Computed values

Er6Ni2Ga (space group Immm) by r2SCAN → Bader partial charge averaged over Er sites 0.98 e, Bader partial charge averaged over Ni sites -1.87 e, Bader partial charge averaged over Ga sites -2.12 e
Zr2Zn3Sn (space group Fmmm, No. 69) by r2SCAN → Bader partial charge averaged over Zr sites 1.27 e, Bader partial charge averaged over Zn sites -0.51 e, Bader partial charge averaged over Sn sites -1.00 e
Zr4Co4Si7 (space group I4/mmm, No. 139) by r2SCAN → Bader partial charge averaged over Zr sites 1.41 e, Bader partial charge averaged over Co sites -0.64 e, Bader partial charge averaged over Si sites -0.44 e
Lu6Zn23 (space group Fm-3m) by r2SCAN → Bader partial charge averaged over Lu sites 1.38 e, Bader partial charge averaged over Zn sites -0.36 e
BaFe3(PO4)3 (space group Imma, No. 74) by r²SCAN+U → Bader partial charge averaged over Ba sites 1.69 e, Bader partial charge averaged over Fe sites 1.71 e, Bader partial charge averaged over P sites 3.87 e, Bader partial charge averaged over O sites -1.54 e
Sc3Rh7As4 (space group C2/m, No. 12) by r2SCAN → Bader partial charge averaged over Sc sites 1.64 e, Bader partial charge averaged over Rh sites -0.51 e, Bader partial charge averaged over As sites -0.34 e
GdSbSe (space group P4/nmm, No. 129) by r²SCAN+rVV10 → Bader partial charge averaged over Gd sites 1.76 e, Bader partial charge averaged over Sb sites -0.49 e, Bader partial charge averaged over Se sites -1.27 e
HfPdAu (space group P4/nmm, No. 129) by r2SCAN → Bader partial charge averaged over Hf sites 1.85 e, Bader partial charge averaged over Pd sites -0.93 e, Bader partial charge averaged over Au sites -0.93 e